Computed values

With r2SCAN, we obtain for CaSiPAs in I212121 a hole conductivity effective mass (directional harmonic mean) of 0.369 mₑ.

Calculations on Cl1 H2 Tl3 in Immm (at 1.5 GPa) with PBEsol yield a calculated energy band gap of 0.00 eV.

With PBEsol, we obtain for SrAuIn2Ge in I4mm (+1% uniaxial strain along [110]) a N(E) within ~0.2 eV of EF of 0.268 states/eV per atom, an E_strain of 0.577 meV atom⁻¹ and a uniaxial stress (tension positive) of 0.725 GPa.

With r2SCAN, we obtain for I1 Li1 in P-3m1 (+1% uniaxial strain along [1-100], other dimensions held) a calculated energy band gap of 4.87 eV. In the lab, unstrained I1 Li1 (Fm-3m) shows a band gap of 5.9 eV.

Calculations on Al1 Mo1 N4 W2 in P3m1 with PBEsol+DMFT yield a maximum PM-phase persistent d-shell moment of 0.165 μB, a maximum instantaneous local moment of a d shell of 1.754 μB and a quasiparticle mass renormalization of 1.049.

Calculations on As1 Ga2 In1 N2 in P3m1 (at 5 GPa) with PET-OMat-S (machine-learned potential) yield a lowest optical phonon frequency at Γ (imaginary shown as negative) of 53.47 cm⁻¹.

Calculations on C1 O6 Sr2 W1 in P-1 with HSE06 (remark: doubtful) yield a hole conductivity effective mass (directional harmonic mean) of 0.341 mₑ.

With r2SCAN, we obtain for Al1 Mo3 Ru4 in Cmmm (on the lattice of Ta3Ru4Al) a N(E) within ~0.2 eV of EF of 0.976 states/eV per atom.

With SevenNet-0 (machine-learned potential), we obtain for Pt5 Rh1 in C2/m (+3.6% uniaxial strain along [100]) an E_strain of 5.276 meV atom⁻¹ and a uniaxial stress (tension positive) of 3.126 GPa.

Calculations on Hf2 Sn1 in Cmmm with HSE06 yield a N(E) within ~0.2 eV of EF of 0.492 states/eV per atom.

Calculations on Hf1 N3 Ti1 V1 in P3m1 (+1.6% biaxial strain in the (0001) plane) with r2SCAN yield a N(E) within ~0.2 eV of EF of 0.508 states/eV per atom, an E_strain of 6.680 meV atom⁻¹ and a direction-averaged in-plane stress σip (positive for tension) of 6.661 GPa.

With mBJ, we obtain for Be2 Cd2 S3 Se1 in Amm2 an electron effective mass m* of 0.30 mₑ.